Calculated properties

CSi9 in R3m, neutral Si-site vacancy (V_Si) (site 8 of 9), 40-atom cell, C-rich; SevenNet-l3i5 (machine-learned potential); formation energy 2.01 eV
ordered Ga0.75Al0.25Sb in Pm, neutral Ga on the Al site (Ga_Al) (site 2 of 2), 32-atom cell, from the pure elements; PET-OMat-S (machine-learned potential); formation energy 0.01 eV
ordered Ge0.75Si0.25 in P3m1, neutral Ge self-interstitial (Ge_i), 36-atom cell, Ge-rich; MACE-MPA-0 (machine-learned potential); formation energy 2.38 eV
AuPd in R-3m, neutral Pd-site vacancy (V_Pd), 32-atom cell, Au-rich; PET-OMAD-S (machine-learned potential); formation energy 1.23 eV
C3Hf2Ta in Immm, neutral C-site vacancy (V_C) (site 1 of 2), 30-atom cell, from the pure elements; r²SCAN; formation energy 1.46 eV
cubic perovskite STO, neutral Sr-site vacancy (V_Sr), 40-atom cell, from the pure elements; GGA-PBE; formation energy 8.26 eV
NbP in I41md, neutral Nb vacancy, 36-atom cell, P-rich; PET-OMAD-S (machine-learned potential); formation energy 1.69 eV
BaO9SnSr2Ti2 in P3m1, neutral Ti on the Sr site (Ti_Sr) (site 1 of 2), 30-atom cell, from the pure elements; PET-OMat-S (machine-learned potential); formation energy 2.43 eV
Si2Sn in I4/mmm, neutral Si-site vacancy (V_Si), 27-atom cell, Sn-rich; SevenNet-0 (machine-learned potential); formation energy 0.38 eV
Zn2SSe in P-4m2, neutral Zn-on-Se antisite, 32-atom cell, from the pure elements; LDA (remark: doubtful: it includes the strain energy of another functional's geometry); formation energy 3.99 eV
GeSb2Se2Te2 in R3m, neutral Te-site vacancy (V_Te) (next to 3 Sb), 28-atom cell, from the pure elements; rVV10; formation energy 1.46 eV
Sb3ScSe2Te4, neutral Sb-site vacancy (V_Sb) (site 3 of 3) in a sheet, 20-atom cell, from the pure elements; GGA-PBEsol (remark: doubtful: it includes the strain energy of another functional's geometry); formation energy 1.58 eV
AuGeLa in P6_3mc, neutral Ge-site vacancy (V_Ge), 24-atom cell, from the pure elements; GGA-PBE; formation energy 2.01 eV
CGe5Si5Sn in Pm, neutral C on the Ge site (C_Ge) (site 1 of 5), 24-atom cell, from the pure elements; PET-OMat-S (machine-learned potential); formation energy 2.05 eV
ordered WGe0.5Si1.5 in Cmmm, neutral Ge on the Si site (Ge_Si) (next to 1 Ge, 4 Si and 5 W), 24-atom cell, from the pure elements; GGA-PBEsol; formation energy 0.68 eV
AuPt in R-3m, neutral N interstitial (N_i), 32-atom cell, Au-rich; PET-OMat-S (machine-learned potential); formation energy 2.09 eV
Zn2Cd2Se3Te in P3m1, neutral Cd vacancy (next to 4 Se), 32-atom cell, from the pure elements; GGA-PBE (remark: doubtful: it includes the strain energy of another functional's geometry); formation energy 2.42 eV
ordered GaP0.8As0.2 in Cm, neutral As on the P site (As_P) (site 3 of 4), 30-atom cell, from the pure elements; PET-MAD-S 1.6 (machine-learned potential); formation energy 0.20 eV
Cd2HgS3 in I-4m2, neutral Hg self-interstitial (Hg_i), under +1% of biaxial strain in the (001) plane, 30-atom cell, from the pure elements; PET-OMat-S (machine-learned potential); formation energy 2.19 eV
ordered BaHf0.5Zr0.5O3 in P4/mmm, neutral F interstitial (F_i), 30-atom cell, from the pure elements; r²SCAN (remark: doubtful: it includes the strain energy of another functional's geometry); formation energy -0.11 eV
BeNaSb in P6_3/mmc, neutral Sb on the Be site (Sb_Be), under -1.6% of biaxial strain in the (0001) plane, 24-atom cell, from the pure elements; LDA (remark: doubtful: it includes the strain energy of another functional's geometry); formation energy 1.37 eV
ordered Na3OBr0.5Cl0.5 in Fm-3m, neutral Br on the Cl site (Br_Cl), 40-atom cell, from the pure elements; GGA-PBE (remark: doubtful: it includes the strain energy of another functional's geometry); formation energy 0.33 eV
SbFeO3 in R3m, neutral Sb vacancy, 30-atom cell, from the pure elements; LDA (remark: doubtful: it includes the strain energy of another functional's geometry); formation energy 4.28 eV
AlIn6P7 in I-4m2, neutral P-site vacancy (V_P) (site 3 of 4), 28-atom cell, from the pure elements; MACE-MPA-0+D3(BJ) (machine-learned potential); formation energy 2.64 eV
spinel zinc orthostannate in Fd-3m, neutral Sn-site vacancy (V_Sn), 28-atom cell, from the pure elements; r²SCAN; formation energy 9.30 eV
spinel MnO4Rh2, neutral Rh-site vacancy (V_Rh), 28-atom cell, from the pure elements; GGA-PBEsol (remark: doubtful); formation energy 0.23 eV
ordered Ga1.5Al0.5O3 in Cm, neutral O-site vacancy (V_O) (site 3 of 6), 40-atom cell, from the pure elements; GGA-PBE; formation energy 4.71 eV
ordered W0.5Mo0.5Te2 in Pmma, neutral W-site vacancy (V_W), 24-atom cell, from the pure elements; rev-vdW-DF2 (remark: doubtful); formation energy 2.44 eV
BeCd3S6Zn2 in P3m1, neutral S-site vacancy (V_S) (site 5 of 6), 36-atom cell, from the pure elements; MACE-MPA-0 (machine-learned potential); formation energy 2.27 eV
Co6TaTi in P4/mmm, neutral Ta on the Ti site (Ta_Ti), 32-atom cell, from the pure elements; MS2 (remark: doubtful: it includes the strain energy of another functional's geometry); formation energy 0.19 eV
Ge2Si in P-1, neutral Ge-site vacancy (V_Ge) (site 2 of 4), 24-atom cell, Ge-rich; r²SCAN; formation energy 2.85 eV
ordered Ge0.8Si0.2 in P-1, neutral Ge-site vacancy (V_Ge) (site 4 of 4), 30-atom cell, Ge-rich; PET-OMAD-S (machine-learned potential); formation energy 2.31 eV